Q: What does HSE06 on r2SCAN geometries give for bulk ZnO (P63mc) in which phosphorus occupies 2.78% of the zinc positions (impurity density 1.2×10²¹ cm⁻³) (periodic neutral doping, host r2SCAN lattice, single mirror plane at the site, without spin-orbit coupling) (remark: not checked against measurements; another form is close in energy, and other methods may prefer it)?
A: The rms electron–impurity matrix element times supercell volume at momentum transfer 0.60 Å⁻¹, 1.05 eV from the band edge is 160 eV Å³.

Q: What does DFT (r2SCAN) give for the Ti_Ni substitutional defect at the (111) twin boundary of MnP-type NiSi (segregant areal density 2.63 nm^-2)?
A: The nearest-neighbor Ti-Si distance (shortest) is 2.52 Å, the nearest-neighbor Ti-Ni distance (shortest) is 2.59 Å, the titanium solute charge by Bader partitioning is 1.30 e and the GB expansion along the plane normal, referenced to the clean GB is 0.09 Å.

Q: What does DFT (r2SCAN) give for Zn_Hf point defect close to the interface of amorphous HfO₂ on amorphous InGa₃Zn₂O₈ (site in the amorphous HfO₂ film, 2.5 Å off interface 2, CN = 6 (O)) (remark: one site in one model; a metastable level in HSE06; includes a wider rearrangement of the stack; involves a charge at which the stack's own anions bond to each other; not converged with the cell's size; the same calculation in HSE06 missed its lab check)?
A: The 0/-1 CTL referenced to the VBM of amorphous InGa₃Zn₂O₈ is 1.20 eV.

Q: What does r2SCAN ΔSCF on r2SCAN+rVV10 geometries give for an O atom (bonded to C, and to In of the surface; accepting an H bond from O) of intact adsorbed hexafluoroacetylacetone (enol) on In₂O₃(111) (bixbyite, clean surface) (adsorbed at a surface density of 0.56 × 10¹⁴ per cm²) (remark: not checked against measurements)?
A: The core-level O 1s binding-energy shift relative to O bonded to C in gaseous Hhfac is -2.16 eV, the initial-state part of the O 1s shift (relative to O bonded to C in gaseous Hhfac) is -0.89 eV and the final-state part of the O 1s core-level shift relative to O bonded to C in gas-phase Hhfac is -1.27 eV.